DFT results

Na4AuCuP2 (C2/m) was studied in PBE, where its lattice constant a equals 6.933 Å, its lattice constant b equals 8.729 Å and its lattice constant c equals 5.506 Å.

Within PBEsol, magnesium cadmium zinc oxide (MgCdZnO3) (P3m1) is found to have a lattice constant a of 3.099 Å and a lattice constant c of 7.704 Å.